1. orthorhombic ordered Ba0.25Sr0.75O2 [Pmm2]: vdW-DF-cx (remark: doubtful: it includes the strain energy of another functional's geometry) ΔE_mix vs. Pnma SrO2 and Pnma BaO2 20.55 meV/atom